Relaxed structures from a DFT study of Ga on Mo's site in free-standing monolayer 2H-MoSe2

They can include metastable forms and reference structures, such as a clean host or a free molecule. Learned potentials proposed many of the starting structures, and made any amorphous part.

A slab (GaMo35Se72, net moment 1 μB), relaxed in HSE06:
108
Lattice="19.6876 0 0 -9.8438 17.05 0 0 0 19" pbc="T T F"
Se 6.569 1.894 7.85
Se 9.843 1.896 7.848
Se 13.117 1.895 7.849
Se 14.761 4.743 7.85
Se -1.652 4.795 7.826
Se 1.651 4.794 7.826
Se -3.285 7.592 7.846
Se 3.285 7.591 7.847
Se 6.564 7.577 7.848
Se 13.123 7.577 7.848
Se -4.912 10.41 7.847
Se -1.637 10.422 7.846
Se 1.637 10.421 7.845
Se 4.912 10.409 7.846
Se 8.2 10.413 7.85
Se 11.487 10.413 7.85
Se -6.517 13.222 7.827
Se 6.517 13.222 7.825
Se 0 13.256 7.845
Se -4.865 16.082 7.827
Se -1.627 16.099 7.847
Se 1.626 16.099 7.846
Se 4.864 16.082 7.825
Se 3.277 1.892 7.869
Se 16.409 1.893 7.868
Se -0.001 1.99 7.869
Se 4.925 4.741 7.85
Se 8.204 4.737 7.851
Se 11.482 4.737 7.85
Se 0 7.596 7.851
Se 9.843 7.576 7.851
Se -3.265 13.251 7.851
Se 3.265 13.251 7.851
Se 9.843 13.265 7.868
Se -8.117 16.053 7.869
Se 8.118 16.054 7.866
Ga -0.002 0 9.498
Mo 9.843 0.001 9.5
Mo 4.934 2.848 9.501
Mo 8.207 2.841 9.5
Mo 11.48 2.841 9.5
Mo 14.753 2.849 9.5
Mo -1.677 2.961 9.501
Mo 1.674 2.961 9.501
Mo -3.285 5.708 9.5
Mo 0 5.704 9.5
Mo 3.284 5.706 9.5
Mo 6.563 5.687 9.5
Mo 9.843 5.683 9.5
Mo 13.123 5.688 9.5
Mo -4.923 8.524 9.5
Mo -1.644 8.536 9.5
Mo 1.644 8.536 9.5
Mo 4.923 8.524 9.5
Mo 8.2 8.522 9.5
Mo 11.487 8.522 9.5
Mo -6.544 11.351 9.501
Mo -3.273 11.359 9.5
Mo 0 11.366 9.5
Mo 3.273 11.359 9.5
Mo 6.544 11.352 9.5
Mo 9.844 11.352 9.5
Mo -8.117 14.121 9.5
Mo 8.117 14.119 9.5
Mo -4.902 14.197 9.5
Mo -1.63 14.205 9.5
Mo 1.63 14.205 9.5
Mo 4.903 14.198 9.5
Mo -6.444 17.019 9.501
Mo -3.259 17.041 9.501
Mo 3.258 17.041 9.5
Mo 6.441 17.021 9.499
Se 3.277 1.892 11.133
Se 13.117 1.895 11.15
Se 16.409 1.892 11.132
Se -0.002 1.991 11.133
Se 8.204 4.737 11.15
Se 11.483 4.737 11.15
Se 0 7.596 11.149
Se 9.843 7.576 11.15
Se -3.264 13.251 11.15
Se 3.265 13.252 11.149
Se 9.843 13.266 11.132
Se -8.12 16.055 11.13
Se 8.119 16.055 11.131
Se 6.569 1.894 11.151
Se 9.843 1.896 11.152
Se 4.925 4.742 11.151
Se 14.761 4.742 11.15
Se -1.652 4.796 11.175
Se 1.651 4.795 11.175
Se -3.285 7.592 11.154
Se 3.285 7.591 11.154
Se 6.564 7.577 11.153
Se 13.123 7.577 11.152
Se -4.912 10.409 11.154
Se -1.637 10.421 11.155
Se 1.637 10.421 11.155
Se 4.912 10.409 11.154
Se 8.2 10.413 11.151
Se 11.487 10.413 11.151
Se -6.517 13.223 11.174
Se 6.517 13.223 11.174
Se 0 13.256 11.155
Se -4.865 16.082 11.174
Se -1.627 16.098 11.154
Se 1.626 16.099 11.154
Se 4.865 16.083 11.174

A slab (GaMo35Se72, net moment 1 μB), relaxed in HSE06:
108
Lattice="19.6876 0 0 -9.8438 17.05 0 0 0 19" pbc="T T F"
Se 6.57 1.895 7.849
Se 9.844 1.896 7.848
Se 13.117 1.895 7.85
Se 4.926 4.742 7.849
Se 14.762 4.743 7.85
Se -1.651 4.795 7.826
Se 1.651 4.795 7.825
Se -3.285 7.592 7.846
Se 3.285 7.592 7.846
Se 6.564 7.577 7.847
Se 13.124 7.578 7.847
Se -4.911 10.409 7.846
Se -1.636 10.422 7.845
Se 1.637 10.422 7.845
Se 4.912 10.41 7.846
Se 8.2 10.414 7.85
Se 11.488 10.414 7.849
Se -6.516 13.222 7.826
Se 6.517 13.223 7.826
Se 0.001 13.257 7.845
Se -4.864 16.082 7.826
Se -1.626 16.099 7.846
Se 1.626 16.099 7.846
Se 4.865 16.083 7.826
Se 3.277 1.893 7.868
Se 16.41 1.893 7.868
Se -0.001 1.99 7.869
Se 8.204 4.737 7.85
Se 11.483 4.737 7.85
Se 0 7.597 7.851
Se 9.844 7.577 7.85
Se -3.264 13.251 7.85
Se 3.265 13.252 7.851
Se 9.844 13.266 7.868
Se -8.117 16.053 7.867
Se 8.119 16.056 7.867
Ga 0.001 -0.001 9.499
Mo 9.844 0.001 9.5
Mo 4.935 2.849 9.5
Mo 8.207 2.841 9.5
Mo 11.48 2.841 9.5
Mo 14.753 2.849 9.5
Mo -1.676 2.961 9.501
Mo 1.674 2.961 9.501
Mo -3.285 5.708 9.5
Mo 0 5.705 9.5
Mo 3.285 5.707 9.5
Mo 6.564 5.687 9.5
Mo 9.844 5.684 9.5
Mo 13.123 5.688 9.5
Mo -4.923 8.525 9.5
Mo -1.643 8.536 9.5
Mo 1.644 8.536 9.5
Mo 4.923 8.524 9.5
Mo 8.201 8.522 9.5
Mo 11.487 8.522 9.5
Mo -6.543 11.352 9.5
Mo -3.272 11.359 9.5
Mo 0.001 11.367 9.5
Mo 3.274 11.359 9.5
Mo 6.544 11.352 9.5
Mo 9.844 11.353 9.5
Mo -8.116 14.121 9.499
Mo 8.117 14.12 9.5
Mo -4.901 14.197 9.5
Mo -1.629 14.205 9.5
Mo 1.63 14.205 9.5
Mo 4.903 14.198 9.5
Mo -6.444 17.019 9.499
Mo -3.258 17.041 9.5
Mo 3.258 17.041 9.5
Mo 6.441 17.022 9.5
Se 3.277 1.892 11.131
Se 16.41 1.893 11.132
Se -0.001 1.992 11.133
Se 4.926 4.742 11.15
Se 8.204 4.737 11.149
Se 11.483 4.737 11.149
Se 0 7.597 11.149
Se 9.844 7.577 11.149
Se -3.264 13.251 11.149
Se 3.265 13.252 11.149
Se 9.844 13.266 11.131
Se -8.118 16.054 11.13
Se 8.12 16.056 11.132
Se 6.57 1.895 11.15
Se 9.844 1.896 11.152
Se 13.117 1.895 11.15
Se 14.762 4.743 11.15
Se -1.652 4.796 11.174
Se 1.651 4.795 11.175
Se -3.285 7.593 11.154
Se 3.285 7.592 11.154
Se 6.564 7.577 11.152
Se 13.124 7.578 11.152
Se -4.911 10.409 11.153
Se -1.636 10.422 11.154
Se 1.637 10.422 11.154
Se 4.912 10.409 11.154
Se 8.2 10.414 11.15
Se 11.488 10.414 11.15
Se -6.516 13.222 11.173
Se 6.517 13.223 11.174
Se 0 13.257 11.154
Se -4.865 16.082 11.173
Se -1.626 16.099 11.154
Se 1.626 16.099 11.154
Se 4.865 16.083 11.174

A slab (GaMo35Se72, charge -1, net moment 2 μB), relaxed in r2SCAN+rVV10:
108
Lattice="19.822 0 0 -9.911 17.1663 0 0 0 19" pbc="T T F"
Se 6.604 1.903 7.843
Se 9.914 1.903 7.842
Se 13.223 1.902 7.845
Se -1.658 4.843 7.818
Se 1.662 4.844 7.816
Se 4.953 4.767 7.843
Se 8.259 4.761 7.845
Se 11.568 4.761 7.846
Se 14.874 4.766 7.844
Se -3.304 7.647 7.839
Se 3.308 7.648 7.839
Se 6.607 7.621 7.842
Se 9.913 7.618 7.843
Se 13.22 7.621 7.843
Se 0.002 7.66 7.842
Se -4.942 10.48 7.835
Se -1.646 10.497 7.838
Se 1.65 10.497 7.838
Se 4.946 10.48 7.836
Se 8.253 10.472 7.846
Se 11.573 10.472 7.845
Se -6.581 13.314 7.828
Se -3.292 13.34 7.844
Se 0.003 13.349 7.838
Se 3.296 13.341 7.845
Se 6.585 13.313 7.829
Se 9.913 13.316 7.841
Se -4.91 16.185 7.815
Se -1.641 16.207 7.841
Se 1.647 16.207 7.842
Se 4.915 16.186 7.818
Se 3.278 1.892 7.869
Se 16.548 1.892 7.87
Se 0.003 2.023 7.869
Se -8.207 16.162 7.863
Se 8.211 16.162 7.865
Mo 4.956 2.861 9.499
Mo 8.261 2.852 9.499
Mo 11.566 2.852 9.501
Mo 14.87 2.861 9.501
Mo -1.667 3.001 9.502
Mo 1.672 3.003 9.501
Mo 6.605 5.717 9.499
Mo 9.913 5.713 9.5
Mo 13.222 5.716 9.501
Mo -3.303 5.752 9.501
Mo 0.002 5.762 9.501
Mo 3.308 5.752 9.5
Mo -4.951 8.584 9.5
Mo -1.651 8.6 9.5
Mo 1.656 8.6 9.5
Mo 4.956 8.584 9.5
Mo 8.258 8.567 9.499
Mo 11.569 8.567 9.499
Mo -6.577 11.423 9.498
Mo -3.295 11.434 9.499
Mo 0.002 11.448 9.499
Mo 3.299 11.434 9.5
Mo 6.581 11.422 9.499
Mo 9.913 11.417 9.498
Mo 8.233 14.196 9.498
Mo 11.592 14.197 9.497
Mo -4.941 14.293 9.498
Mo -1.642 14.299 9.499
Mo 1.646 14.299 9.5
Mo 4.945 14.293 9.5
Mo -6.506 17.11 9.497
Mo 6.511 17.111 9.5
Ga 9.912 17.144 9.493
Mo -3.291 17.152 9.498
Mo 0.002 17.163 9.5
Mo 3.296 17.152 9.501
Se 3.279 1.89 11.129
Se 16.547 1.891 11.132
Se 0.003 2.024 11.132
Se -8.21 16.165 11.127
Se 8.215 16.163 11.129
Se 6.604 1.902 11.154
Se 9.913 1.903 11.158
Se 13.222 1.902 11.156
Se -1.658 4.843 11.185
Se 1.663 4.844 11.184
Se 4.953 4.766 11.156
Se 8.259 4.761 11.154
Se 11.567 4.761 11.155
Se 14.874 4.767 11.157
Se -3.304 7.648 11.161
Se 3.309 7.648 11.161
Se 6.607 7.621 11.157
Se 9.913 7.619 11.156
Se 13.219 7.622 11.157
Se 0.002 7.661 11.158
Se -4.942 10.481 11.163
Se -1.646 10.498 11.161
Se 1.65 10.498 11.161
Se 4.946 10.48 11.163
Se 8.253 10.473 11.152
Se 11.573 10.474 11.152
Se -6.582 13.315 11.167
Se -3.293 13.341 11.153
Se 0.002 13.349 11.161
Se 3.296 13.341 11.155
Se 6.586 13.314 11.169
Se 9.914 13.317 11.155
Se -4.911 16.185 11.18
Se -1.642 16.206 11.157
Se 1.646 16.206 11.158
Se 4.916 16.185 11.182

A slab (GaMo35Se72, charge -1, net moment 2 μB), relaxed in r2SCAN+rVV10:
108
Lattice="19.822 0 0 -9.911 17.1663 0 0 0 19" pbc="T T F"
Se -8.065 16.12 7.675
Se 8.067 16.12 7.675
Se 8.243 10.455 7.839
Se 11.58 10.455 7.839
Se -6.553 13.292 7.8
Se 6.555 13.292 7.799
Se 9.912 13.291 7.769
Se -4.869 16.192 7.816
Se 4.872 16.192 7.815
Se 3.256 1.936 7.93
Se 6.6 1.914 7.888
Se 9.911 1.907 7.885
Se 13.223 1.914 7.887
Se 16.567 1.935 7.928
Se -1.637 4.801 7.921
Se 1.639 4.803 7.921
Se 4.943 4.768 7.9
Se 8.255 4.76 7.889
Se 11.568 4.76 7.888
Se 14.88 4.768 7.899
Se -3.295 7.632 7.89
Se 0.001 7.638 7.907
Se 3.296 7.633 7.89
Se 6.598 7.611 7.876
Se 9.912 7.608 7.868
Se 13.226 7.611 7.876
Se -4.933 10.467 7.855
Se -1.642 10.483 7.876
Se 1.643 10.483 7.876
Se 4.934 10.467 7.854
Se -3.275 13.333 7.857
Se 0 13.344 7.868
Se 3.277 13.332 7.856
Se -1.634 16.21 7.873
Se 1.634 16.21 7.872
Se 0.002 1.902 8.074
Ga 9.912 16.798 9.139
Mo 8.236 14.212 9.41
Mo 11.588 14.211 9.41
Mo 8.26 2.853 9.544
Mo 11.563 2.853 9.543
Mo 6.604 5.718 9.546
Mo 9.912 5.715 9.538
Mo 13.22 5.717 9.545
Mo -4.953 8.585 9.534
Mo 4.955 8.585 9.534
Mo 8.257 8.57 9.517
Mo 11.566 8.569 9.517
Mo -6.586 11.426 9.495
Mo -3.297 11.435 9.523
Mo 0.001 11.447 9.535
Mo 3.299 11.435 9.522
Mo 6.587 11.425 9.494
Mo 9.912 11.421 9.469
Mo -4.938 14.292 9.49
Mo -1.642 14.298 9.526
Mo 1.644 14.298 9.526
Mo 4.94 14.292 9.489
Mo -6.491 17.117 9.472
Mo 6.494 17.117 9.472
Mo -3.286 17.152 9.529
Mo 0.001 17.163 9.538
Mo 3.286 17.152 9.527
Mo 4.956 2.863 9.556
Mo 14.868 2.862 9.555
Mo -1.656 2.98 9.643
Mo 1.657 2.983 9.645
Mo -3.305 5.75 9.565
Mo 0.001 5.764 9.592
Mo 3.307 5.751 9.565
Mo -1.653 8.599 9.552
Mo 1.654 8.599 9.552
Se -8.282 16.244 10.986
Se 8.279 16.241 10.988
Se 8.264 10.496 11.147
Se 11.559 10.495 11.147
Se -6.623 13.348 11.131
Se 6.624 13.348 11.13
Se 9.912 13.352 11.088
Se 3.301 1.856 11.19
Se 6.609 1.893 11.199
Se 9.912 1.901 11.2
Se 13.215 1.892 11.197
Se 16.522 1.855 11.19
Se 4.96 4.768 11.213
Se 8.261 4.764 11.198
Se 11.563 4.764 11.198
Se 14.864 4.767 11.212
Se 6.614 7.634 11.189
Se 9.912 7.632 11.181
Se 13.21 7.634 11.189
Se -3.315 7.66 11.211
Se 0.001 7.68 11.226
Se 3.316 7.661 11.211
Se -4.96 10.498 11.18
Se -1.654 10.509 11.198
Se 1.656 10.509 11.198
Se 4.961 10.498 11.179
Se -3.308 13.345 11.169
Se 3.311 13.346 11.168
Se 0.001 13.352 11.191
Se -4.929 16.176 11.18
Se -1.646 16.201 11.191
Se 1.648 16.201 11.19
Se 4.931 16.176 11.178
Se 0.002 2.102 11.325
Se -1.672 4.866 11.276
Se 1.674 4.868 11.276

A slab (GaMo35Se72, charge -1), relaxed in r2SCAN+rVV10:
108
Lattice="19.822 0 0 -9.911 17.1663 0 0 0 19" pbc="T T F"
Se 6.601 1.901 7.847
Se 9.908 1.906 7.844
Se 13.204 1.903 7.844
Se 16.511 1.917 7.845
Se -1.659 4.816 7.826
Se 4.947 4.764 7.847
Se 8.255 4.765 7.847
Se 11.561 4.768 7.845
Se 14.866 4.773 7.849
Se 1.658 4.85 7.805
Se -3.304 7.644 7.839
Se 3.308 7.65 7.842
Se 6.606 7.626 7.844
Se 9.911 7.627 7.845
Se 13.216 7.629 7.843
Se -0.001 7.654 7.846
Se -4.942 10.481 7.839
Se -1.644 10.494 7.839
Se 1.653 10.498 7.839
Se 4.949 10.489 7.839
Se 8.251 10.482 7.844
Se 11.567 10.486 7.849
Se -6.568 13.319 7.826
Se -3.281 13.336 7.846
Se 0.009 13.347 7.839
Se 3.301 13.349 7.844
Se 6.588 13.329 7.832
Se 9.917 13.339 7.846
Se -4.88 16.175 7.805
Se -1.631 16.204 7.842
Se 1.648 16.206 7.839
Se 4.927 16.206 7.832
Se 3.261 1.881 7.885
Se 0.01 2.012 7.864
Se -8.162 16.167 7.862
Se 8.239 16.2 7.878
Ga 0.061 0.033 9.491
Mo 16.45 0.002 9.5
Mo 4.95 2.857 9.5
Mo 8.255 2.854 9.5
Mo 11.557 2.86 9.501
Mo 14.853 2.858 9.5
Mo 1.649 3.028 9.5
Mo 18.093 2.956 9.499
Mo 0.007 5.75 9.5
Mo 3.298 5.75 9.5
Mo 6.601 5.721 9.5
Mo 9.908 5.72 9.501
Mo 13.212 5.726 9.501
Mo -3.298 5.751 9.501
Mo -4.952 8.584 9.501
Mo -1.655 8.598 9.501
Mo 1.656 8.602 9.501
Mo 4.957 8.589 9.501
Mo 8.257 8.577 9.501
Mo 11.566 8.578 9.501
Mo -6.579 11.433 9.5
Mo -3.291 11.432 9.501
Mo 0.005 11.446 9.501
Mo 3.3 11.442 9.501
Mo 6.589 11.432 9.501
Mo 9.903 11.432 9.5
Mo 8.227 14.244 9.499
Mo 11.608 14.19 9.498
Mo -4.927 14.296 9.5
Mo -1.633 14.297 9.501
Mo 1.65 14.302 9.501
Mo 4.948 14.3 9.5
Mo -6.463 17.078 9.499
Mo -3.282 17.145 9.5
Mo 0.007 17.163 9.501
Mo 3.285 17.155 9.501
Se 3.261 1.881 11.114
Se 0.01 2.007 11.13
Se -8.166 16.17 11.13
Se 8.242 16.202 11.116
Se 6.6 1.901 11.154
Se 9.908 1.906 11.157
Se 13.205 1.903 11.157
Se 16.512 1.917 11.154
Se -1.659 4.814 11.174
Se 1.658 4.85 11.195
Se 4.947 4.764 11.154
Se 8.255 4.765 11.154
Se 11.561 4.768 11.156
Se 14.866 4.773 11.152
Se -3.304 7.643 11.163
Se 3.308 7.649 11.159
Se 6.606 7.626 11.157
Se 9.911 7.627 11.156
Se 13.215 7.629 11.159
Se -0.001 7.654 11.155
Se -4.943 10.482 11.163
Se -1.644 10.494 11.162
Se 1.653 10.498 11.163
Se 4.949 10.489 11.162
Se 8.252 10.482 11.157
Se 11.567 10.486 11.152
Se -6.57 13.321 11.174
Se -3.282 13.337 11.155
Se 0.009 13.347 11.163
Se 3.301 13.349 11.157
Se 6.589 13.33 11.168
Se 9.917 13.34 11.153
Se -4.881 16.176 11.195
Se -1.631 16.204 11.159
Se 1.648 16.206 11.162
Se 4.928 16.206 11.169

A slab (GaMo35Se72, charge -1, net moment 4 μB), relaxed in r2SCAN+rVV10:
108
Lattice="19.822 0 0 -9.911 17.1663 0 0 0 19" pbc="T T F"
Se 6.608 1.905 7.846
Se 9.912 1.909 7.844
Se 13.216 1.905 7.847
Se 4.954 4.77 7.845
Se 8.259 4.768 7.847
Se 11.565 4.768 7.848
Se 14.871 4.769 7.847
Se -1.658 4.85 7.81
Se 1.659 4.851 7.808
Se -3.306 7.647 7.842
Se 3.308 7.648 7.841
Se 6.609 7.63 7.843
Se 9.912 7.631 7.847
Se 13.215 7.629 7.844
Se 0.001 7.663 7.844
Se -4.94 10.479 7.842
Se -1.644 10.494 7.838
Se 1.646 10.494 7.838
Se 4.943 10.479 7.841
Se 8.258 10.493 7.845
Se 11.567 10.493 7.846
Se -6.538 13.305 7.808
Se -3.273 13.334 7.843
Se 0.001 13.345 7.838
Se 3.275 13.335 7.843
Se 6.54 13.305 7.809
Se -4.876 16.177 7.806
Se -1.632 16.207 7.842
Se 1.635 16.207 7.842
Se 4.88 16.178 7.808
Se 3.276 1.892 7.882
Se 16.548 1.892 7.883
Se 0.001 2.003 7.869
Se 9.912 13.385 7.88
Se -8.17 16.164 7.862
Se 8.172 16.164 7.864
Mo 9.912 0 9.502
Mo 4.964 2.866 9.5
Mo 8.262 2.858 9.502
Mo 11.563 2.858 9.502
Mo 14.86 2.865 9.502
Mo -1.656 3.023 9.502
Mo 1.659 3.025 9.501
Mo 6.606 5.726 9.501
Mo 9.912 5.723 9.502
Mo 13.218 5.725 9.502
Mo -3.301 5.751 9.502
Mo 0.001 5.767 9.502
Mo 3.304 5.751 9.501
Mo -4.954 8.584 9.502
Mo -1.653 8.602 9.502
Mo 1.655 8.602 9.502
Mo 4.956 8.584 9.501
Mo 8.257 8.585 9.501
Mo 11.568 8.585 9.501
Mo -6.581 11.432 9.501
Mo -3.288 11.433 9.502
Mo 0.001 11.445 9.502
Mo 3.29 11.434 9.501
Mo 6.583 11.431 9.5
Mo 9.912 11.437 9.5
Mo -8.121 14.221 9.497
Mo 8.123 14.221 9.499
Mo -4.915 14.283 9.5
Mo -1.634 14.298 9.502
Mo 1.636 14.298 9.502
Mo 4.917 14.284 9.501
Mo -6.459 17.089 9.497
Mo 6.462 17.09 9.5
Mo -3.277 17.151 9.501
Mo 3.28 17.151 9.502
Ga 9.91 17.163 9.49
Se 3.276 1.89 11.117
Se 16.548 1.89 11.119
Se 0.001 2.003 11.131
Se 9.912 13.386 11.117
Se -8.176 16.168 11.125
Se 8.177 16.167 11.129
Se 6.607 1.905 11.156
Se 9.912 1.909 11.16
Se 13.217 1.905 11.158
Se 4.953 4.769 11.156
Se 8.259 4.768 11.156
Se 11.565 4.768 11.156
Se 14.871 4.769 11.157
Se -1.657 4.851 11.194
Se 1.66 4.851 11.194
Se -3.306 7.647 11.162
Se 3.308 7.647 11.161
Se 6.609 7.63 11.159
Se 9.912 7.632 11.156
Se 13.215 7.63 11.16
Se 0.001 7.663 11.16
Se -4.941 10.48 11.162
Se -1.645 10.494 11.166
Se 1.647 10.494 11.166
Se 4.943 10.48 11.161
Se 8.258 10.494 11.156
Se 11.566 10.495 11.155
Se -6.54 13.307 11.191
Se -3.274 13.335 11.159
Se 0.001 13.345 11.166
Se 3.276 13.335 11.16
Se 6.542 13.307 11.191
Se -4.879 16.178 11.193
Se -1.634 16.207 11.162
Se 1.636 16.207 11.162
Se 4.882 16.178 11.193

A slab (GaMo35Se72, charge -1, net moment 2 μB), relaxed in HSE06:
108
Lattice="19.6876 0 0 -9.8438 17.05 0 0 0 19" pbc="T T F"
Se -8.034 16.011 7.729
Se 8.033 16.01 7.728
Se -6.514 13.204 7.822
Se 6.514 13.204 7.822
Se 9.844 13.202 7.803
Se -4.842 16.08 7.828
Se 4.842 16.081 7.828
Se 3.24 1.915 7.93
Se 6.557 1.899 7.892
Se 9.844 1.894 7.89
Se 13.13 1.899 7.893
Se 16.447 1.915 7.93
Se 4.912 4.738 7.901
Se 8.199 4.729 7.893
Se 11.489 4.729 7.894
Se 14.776 4.738 7.901
Se -1.634 4.786 7.908
Se 1.634 4.786 7.908
Se -3.276 7.588 7.893
Se 0 7.595 7.906
Se 3.276 7.588 7.893
Se 6.554 7.563 7.884
Se 9.844 7.559 7.878
Se 13.134 7.563 7.884
Se -4.901 10.399 7.866
Se -1.632 10.417 7.883
Se 1.632 10.417 7.883
Se 4.901 10.399 7.866
Se 8.187 10.387 7.857
Se 11.501 10.387 7.857
Se -3.258 13.245 7.87
Se 3.258 13.245 7.87
Se 0 13.256 7.877
Se -1.624 16.1 7.881
Se 1.624 16.1 7.881
Se 0 1.943 8.025
Ga 9.843 16.783 9.218
Mo 8.179 14.105 9.438
Mo 11.508 14.105 9.438
Mo 4.924 2.846 9.549
Mo 8.204 2.835 9.542
Mo 11.484 2.835 9.542
Mo 14.764 2.846 9.549
Mo 6.558 5.68 9.543
Mo 9.844 5.676 9.537
Mo 13.129 5.68 9.543
Mo -4.92 8.528 9.535
Mo -1.642 8.543 9.548
Mo 1.642 8.543 9.548
Mo 4.92 8.528 9.534
Mo 8.2 8.51 9.522
Mo 11.488 8.51 9.522
Mo -6.538 11.346 9.505
Mo 6.538 11.346 9.505
Mo 9.844 11.34 9.485
Mo -3.275 11.358 9.526
Mo 0 11.371 9.536
Mo 3.275 11.358 9.526
Mo -4.905 14.198 9.5
Mo -1.632 14.202 9.529
Mo 1.632 14.202 9.529
Mo 4.905 14.198 9.5
Mo -6.445 16.997 9.483
Mo -3.264 17.036 9.529
Mo 0 17.048 9.538
Mo 3.264 17.037 9.529
Mo 6.445 16.997 9.483
Mo -1.652 2.974 9.615
Mo 1.652 2.975 9.615
Mo -3.284 5.716 9.557
Mo 0 5.728 9.577
Mo 3.285 5.716 9.557
Se -8.207 16.112 11.015
Se 8.206 16.111 11.016
Se -6.569 13.249 11.141
Se 6.569 13.249 11.141
Se 9.844 13.249 11.104
Se 3.274 1.851 11.172
Se 6.563 1.883 11.188
Se 9.844 1.89 11.192
Se 13.125 1.883 11.188
Se 16.414 1.851 11.172
Se 4.924 4.737 11.199
Se 8.204 4.732 11.189
Se 11.484 4.732 11.189
Se 14.764 4.737 11.199
Se -3.291 7.608 11.2
Se 0 7.625 11.211
Se 3.291 7.608 11.2
Se 6.566 7.58 11.183
Se 9.844 7.578 11.177
Se 13.122 7.58 11.183
Se -4.922 10.423 11.178
Se -1.642 10.436 11.191
Se 1.642 10.436 11.191
Se 4.923 10.423 11.178
Se 8.204 10.418 11.15
Se 11.484 10.418 11.15
Se -3.284 13.256 11.167
Se 0 13.262 11.186
Se 3.284 13.256 11.167
Se -4.891 16.069 11.182
Se -1.634 16.094 11.185
Se 1.635 16.094 11.185
Se 4.891 16.069 11.182
Se 0 2.076 11.272
Se -1.659 4.832 11.254
Se 1.659 4.832 11.254

A slab (GaMo35Se72, charge -1, net moment 2 μB), relaxed in HSE06:
108
Lattice="19.6876 0 0 -9.8438 17.05 0 0 0 19" pbc="T T F"
Se 9.844 1.892 7.848
Se -1.649 4.815 7.822
Se 1.649 4.815 7.822
Se -3.284 7.599 7.846
Se 0 7.611 7.849
Se 3.284 7.6 7.846
Se 6.56 7.572 7.849
Se 9.844 7.568 7.85
Se 13.128 7.571 7.849
Se -4.91 10.411 7.842
Se -1.637 10.428 7.845
Se 1.637 10.429 7.845
Se 4.911 10.411 7.842
Se -6.539 13.225 7.838
Se 6.54 13.225 7.838
Se 9.844 13.223 7.848
Se 0 13.26 7.845
Se -4.874 16.076 7.822
Se -1.631 16.098 7.848
Se 1.632 16.098 7.848
Se 4.875 16.077 7.823
Se 3.257 1.881 7.878
Se 6.559 1.891 7.851
Se 13.129 1.891 7.851
Se 16.43 1.881 7.878
Se 0 2.02 7.876
Se 4.918 4.737 7.85
Se 8.201 4.731 7.852
Se 11.487 4.731 7.852
Se 14.77 4.737 7.85
Se 8.194 10.402 7.853
Se 11.494 10.402 7.853
Se -3.271 13.252 7.851
Se 3.272 13.252 7.851
Se -8.142 16.051 7.868
Se 8.145 16.052 7.87
Mo 9.844 -0.001 9.499
Mo 4.924 2.845 9.499
Mo 8.204 2.834 9.499
Mo 11.484 2.835 9.499
Mo 14.764 2.845 9.5
Mo -1.662 2.99 9.501
Mo 1.662 2.99 9.501
Mo -3.283 5.717 9.5
Mo 0 5.727 9.5
Mo 3.284 5.717 9.5
Mo 6.558 5.68 9.499
Mo 9.844 5.676 9.499
Mo 13.13 5.68 9.499
Mo -4.92 8.529 9.499
Mo -1.642 8.545 9.499
Mo 1.643 8.545 9.499
Mo 4.921 8.529 9.499
Mo 8.2 8.509 9.499
Mo 11.488 8.509 9.499
Mo -6.535 11.345 9.499
Mo 6.535 11.345 9.499
Mo 9.844 11.338 9.499
Mo -3.275 11.359 9.499
Mo 0 11.373 9.499
Mo 3.275 11.359 9.499
Mo 8.181 14.098 9.498
Mo 11.507 14.098 9.498
Mo -4.907 14.199 9.499
Mo -1.632 14.203 9.499
Mo 1.632 14.203 9.499
Mo 4.908 14.2 9.499
Mo -6.456 16.993 9.498
Mo -3.268 17.037 9.499
Mo 3.269 17.038 9.499
Mo 6.457 16.994 9.499
Ga 9.846 17.022 9.494
Se 3.258 1.88 11.121
Se 6.559 1.891 11.148
Se 13.128 1.891 11.148
Se 16.43 1.88 11.122
Se 0 2.022 11.126
Se 4.918 4.737 11.149
Se 8.201 4.731 11.147
Se 11.486 4.731 11.147
Se 14.77 4.738 11.149
Se 6.56 7.572 11.149
Se 9.844 7.568 11.149
Se 13.128 7.572 11.149
Se 8.194 10.402 11.145
Se 11.494 10.402 11.145
Se 9.844 13.223 11.149
Se -3.272 13.252 11.147
Se 3.272 13.252 11.147
Se -8.145 16.053 11.126
Se 8.147 16.053 11.124
Se 9.844 1.892 11.15
Se -1.65 4.816 11.178
Se 1.65 4.816 11.178
Se -3.284 7.6 11.153
Se 0 7.612 11.151
Se 3.285 7.6 11.153
Se -4.911 10.411 11.156
Se -1.637 10.429 11.154
Se 1.637 10.429 11.154
Se 4.911 10.412 11.156
Se -6.54 13.225 11.16
Se 6.54 13.226 11.16
Se 0 13.26 11.154
Se -4.875 16.076 11.176
Se -1.631 16.098 11.15
Se 1.632 16.098 11.151
Se 4.875 16.077 11.176
